1. Ba₄ZrTi₃O₁₂ [Im3̄m]: DFT (PBE) (remark: doubtful: it includes the strain energy of another functional's geometry) energy of mixing from BaTiO3 and BaZrO3 in the Pm-3m structure 5.383 meV/atom
2. Ba₂ZrTiO₆ [P4/mmm]: r²SCAN+D3(BJ)-ATM energy of mixing from BaTiO3 and BaZrO3 in the Pm-3m structure 8.755 meV/atom